According to HSE06 ΔSCF on r²SCAN+rVV10 geometries, a C atom (in C10H18HfNO; bonded to 3 H and C; one of 2 alike) of the adsorbed product of the step O-Hf(C5H5)(NMe2)2* + iPrOH → O-Hf(C5H5)(NMe2)(OiPr)* + HNMe2 (earlier: HfCp(NMe2)3 binds at O-H and loses NMe2 as HNMe2) on SiO2(101) (α-cristobalite, single SiOH: 4.9 nm⁻²) (areal coverage of 0.61 per square nanometer) (remark: not checked against measurements; the product may have lower forms) has a core-level C 1s binding-energy shift (relative to C bonded to 3 H and C in gaseous iPrOH) of -0.52 eV.